DFT results

HSE06 hybrid DFT run on MgRh2Si [Fm-3m], neutral Rh vacancy, 32-atom cell finished: near-Fermi-level density of states (DOS, window half-width ≈ 0.4 eV) = 0.223 states/eV per atom
HSE06 hybrid DFT run on orthorhombic Hg2ZnMgSeTe3 [Pmm2] finished: directionally averaged hole effective mass (harmonic mean) = 0.193 m_e
r²SCAN+rVV10 run on tetragonal PdCo2Sc3 [P4/mmm], (110) facet, 4.4 Å slab finished: near-Fermi-level density of states (DOS, window half-width ≈ 0.2 eV) = 0.874 states/eV per atom, spin polarization around the Fermi energy = -36.63 %, largest atomic spin magnetic moment = 1.325 μ_B
HSE06 hybrid DFT run on V2TiGa2 [P4/mbm] finished: cell volume per atom = 14.5 A^3/atom
r²SCAN+SOC run on tetragonal Al2Ga2Mg [I4/mmm], (100) facet, 4.1 Å slab (remark: doubtful) finished: vacuum work function = 4.18 eV
r2SCAN meta-GGA run on hexagonal Sn3In7 [P63mc], substitutional Cd impurity at the In site (Cd(In)) (6-fold site), 1 out of 28 finished: substitutional energy = 0.23 eV
TPSSh run on cubic TiAu3NaTe4 [P-43m] finished: calculated widest gap in the density of states around E_F = 1.256 eV, calculated HOMO-LUMO gap = 1.256 eV
HSE06 hybrid DFT run on trigonal W3Ti2Hf3C4 [P3m1], neutral interstitial C (C(i)), supercell of 48 atoms (remark: doubtful: the cells may differ in a second way, such as a distortion that only some of them made, so their differences needn't come from the stated change) finished: near-Fermi-level density of states (DOS, window half-width ≈ 0.4 eV) = 0.456 states/eV per atom